Calculated properties

r2SCAN+rVV10 gives the etch step (*Si)Si(OH)3 + H(g) → *Si• + SiH(OH)3(g) (H• breaking the last Si-Si back bond) on H-Si(111) surface with each top Si atom singly terminated (1.15 nm² supercell) (remark: a state is metallic, and so sensitive to the k-mesh) a Si-H distance at the transition state (a bond that the reaction forms) of 1.81 Å, a TS bond distance of the Si–Si bond cleaved in the reaction of 2.38 Å and a lower limit of the transition-state imaginary vibrational frequency of 444 1/cm.
r2SCAN+rVV10 predicts that the reaction SiH3(g) + H* → SiH4(g) (abstraction by a radical) at a surface C atom on C(001)-(2×1):H (surface cell area 1.01 nm²) has a TS distance between the Si and H atoms that become bonded of 1.60 Å, a TS bond length of the C–H bond that is cleaved of 1.65 Å and a lower limit of the transition-state imaginary frequency of 447 1/cm.